{"compound": "gas-phase dissociation Mo(NtBu)Me⁺ → MoMe + NtBu⁺ (rearranged)", "method": "ωB97M-V//ωB97X-D3(BJ)", "remark": "not checked against measurements", "energy change on dissociation at 0 K [eV]": 3.74}
{"compound": "the gas-phase ion-pair formation e⁻ + Mo(NtBu)2(NH2)2 → Mo(NtBu)(NH2)2⁻ + NtBu⁺ (rearranged) + e⁻", "method": "B2GP-PLYP-D3(BJ)//ωB97X-D3(BJ)", "remark": "not checked against measurements", "minimum energy thermochemically required for the reaction at 0 K [eV]": 10.67}
{"compound": "amorphous InGaZnO4 of low density (4.75 g/cm³)", "system": "O atom (bonded to 1 In and 2 Ga; 3.31 Å from the defect) at an O vacancy (charge 0; the missing O was bonded to 2 In and 1 Ga; nearest metals In at 1.5 Å, Ga at 1.9 Å, Zn at 3.0 Å, In at 3.1 Å and Ga at 3.4 Å)", "method": "HSE06 on r2SCAN geometries", "remark": "such values missed their lab check; a learned potential made the glass; includes a lasting rearrangement of the glass", "¹⁷O QCC (C_Q) [MHz]": 5.41}
{"compound": "the reaction Ru(Me-amd)2(CO)2* → Ru(Me-amd)(CO)2* + Me-amd* on Ru(10-11)", "system": "Me-amd: N,N'-dimethylacetamidinate", "method": "RPBE//rev-vdW-DF2", "remark": "this method puts whole depositions too far uphill", "reaction energy with each species adsorbed separately [eV]": -1.43}
{"compound": "decomposition of surface-bound Cu(P(CH3)3)(acac) to adsorbed copper mono(acetylacetonate) and adsorbed P(CH3)3 on the copper (111) surface", "system": "acac: acetylacetonate", "method": "RPBE//rev-vdW-DF2", "E_TS − E(gas-phase reactant) [eV]": 0.87}
{"compound": "Ba + Au system (two neutral atoms in free space)", "system": "lowest-lying electronic state obtained", "method": "scalar-relativistic r2SCAN", "highest occupied molecular orbital energy at a separation of 1.5 Å [eV]": -2.35, "highest occupied molecular orbital energy at a separation of 1.6 Å [eV]": -2.26, "highest occupied molecular orbital energy at a separation of 1.8 Å [eV]": -2.05, "highest occupied molecular orbital energy at a separation of 2 Å [eV]": -2.65, "highest occupied molecular orbital energy at a separation of 2.2 Å [eV]": -2.72, "highest occupied molecular orbital energy at a separation of 2.4 Å [eV]": -2.82}
{"compound": "monoclinic HfO2", "space_group": "P21/c", "system": "F on O's site next to interstitial H, on the O site with 3 Hf neighbours at a mean 2.08 Å, net spin 0 μB at charge 0 and 1 μB at charge -1", "method": "HSE06 hybrid DFT", "remark": "one charge is never the lowest (negative U); the host also self-traps holes; such values missed their lab check", "emission linewidth at 0 K for hole capture by the -1 charge state [eV]": 0.54}
{"compound": "gaseous BH3(PH3)⁺", "system": "doublet, cation of: trihydrido(phosphine)boron", "method": "ωB97X-D3(BJ)", "Hirshfeld partial charge on boron [e]": 0.09, "lowest net charge from Hirshfeld population analysis on any single-atom H ligand of the central B [e]": 0.00, "max q_Hirshfeld(terminal H on central B) [e]": 0.12, "Hirshfeld charge of the phosphine ligand [e]": 0.67, "integrated spin density on the B atom (Hirshfeld partitioning)": 0.52, "min ρ_spin(terminal H on central B, Hirshfeld)": 0.02}
{"compound": "a (101) superlattice of rutile TiO2 and ZrO2", "system": "1 and 1 cation planes in turn, stress-free, space group Pc", "method": "r2SCAN+rVV10", "remark": "not checked against measurements", "effective coordination number of Zr": 6, "largest Zr displacement magnitude u_max from ideal positions [Å]": 0.02, "largest O displacement magnitude u_max from ideal positions [Å]": 0.12}
{"compound": "low-cristobalite SiO2 (101) facet terminated by single silanols at 4.9/nm²", "system": "F atom (in F4HOW; bonded to W; one of 4 alike) of the adsorbed product of the step O-WF5* + H2O → O-WF4(OH)* + HF (earlier: WF6 binds at O-H and loses F as HF), surface coverage 0.61 nm⁻²", "method": "r2SCAN ΔSCF on r2SCAN+rVV10 geometries", "remark": "not checked against measurements; the product may have lower forms", "F 1s CLS in the initial-state approximation, relative to F bonded to W in isolated WF6 molecules [eV]": -1.27}
{"compound": "amorphous In-Ga-Zn-O (In:Ga:Zn = 3:2:1)", "system": "O atom (bonded to 1 In, 1 Ga and 1 Zn; to 2 In, 1 Ga and 1 Zn without the defect; 2.34 Å from the defect) at an O vacancy holding one H (charge +1; as H on metal; the missing O was bonded to 3 In and 1 Ga; nearest metals Ga at 2.1 Å, In at 2.2 Å, In at 2.3 Å, In at 2.6 Å and Zn at 3.6 Å)", "method": "LAK on r2SCAN geometries", "remark": "such values missed their lab check; a learned potential made the glass", "¹⁷O QCC (C_Q) [MHz]": 5.33}
{"compound": "reaction Ir(chd)* + O* → Ir(cyclo[CH2CHCHCHCHCH])* + OH* on Ir(111)", "system": "chd: 1,3-cyclohexadiene", "method": "harmonic transition-state theory on r2SCAN+rVV10//rev-vdW-DF2", "remark": "the same calculation in rev-vdW-DF2 missed its lab check on barriers", "log10 of the forward rate constant in site⁻¹ s⁻¹ at 200 °C and unit coverages": 1.4, "log10 of the forward rate constant in site⁻¹ s⁻¹ at 300 °C and unit coverages": 3.4, "log10 of the forward rate constant in site⁻¹ s⁻¹ at 400 °C and unit coverages": 4.8, "log10 of the reverse rate constant in s⁻¹ at 300 °C, per site at unit coverages": 4.5}
{"compound": "Si", "space_group": "Fd-3m, cubic", "system": "(211) cleavage, a cut that shares one atomic plane's atoms between the two sides, reconstructed in a cell of 3.85 × 18.84 Å", "method": "r2SCAN meta-GGA", "remark": "not checked against measurements; may depend on the slab's thickness; the slab may have begun to change phase, so it may depend on the thickness", "relaxed W_sep (two-surface total, lowest-energy r2SCAN geometry found) [J/m^2]": 3.08}
{"compound": "cuprite Cu2O", "system": "substitutional Al impurity at the Cu site (AlCu)", "method": "r2SCAN meta-GGA", "shortest Al–O bond length, q = +2 [Å]": 1.75, "distance of the Al atom from the lattice site, charge +2 [Å]": 0.60, "shortest Al–O bond length, q = +1 [Å]": 1.77, "distance of the Al atom from the lattice site, charge +1 [Å]": 0.62, "shortest Al–O bond length, q = 0 [Å]": 1.78, "distance of the Al atom from the lattice site, charge 0 [Å]": 0.62}
{"compound": "hydroxylated α-Al2O3(0001), with 15.3 bridging OH per nm²", "system": "surface O atom (bonded to H and 2 Al, and to Ru of the adsorbate; donating 2 H bonds to O; level with the adsorbate-free surface's top heavy atom; one of 2 alike) beside the adsorbed product of the step O-H* + RuCp2 → O-Ru(C5H5)* + CpH, coverage 0.73 per nm²", "method": "r2SCAN+rVV10", "remark": "the product may have lower forms", "r(O-H) [Å]": 0.98, "minimum O–Al bond length [Å]": 1.85, "max. O-Al bond distance [Å]": 1.98, "distance from surface O to the bonded Ru atom of the adsorbate [Å]": 2.22, "shortest H···O distance as hydrogen-bond donor [Å]": 2.04}
{"compound": "gas-phase reaction Si2H6 + H2O → SiH3(OH) + SiH4", "method": "ωB97M(2)//PBE0-D3(BJ)", "remark": "not checked against measurements", "ΔH_298K for the reaction [kJ mol⁻¹]": -87.3}